Computed values

r²SCAN with HSE06 band edges run on Ta3W/a-HfSiO4 interface (remark: a learned potential made the glass; doubtful) finished: p-SBH = 4.59 eV